DFT results

A sheet of Sn2ZrS6 was studied in SCAN, where its calculated largest energy gap near the Fermi level equals 1.328 eV and its calculated highest occupied to lowest unoccupied eigenvalue gap equals 1.328 eV.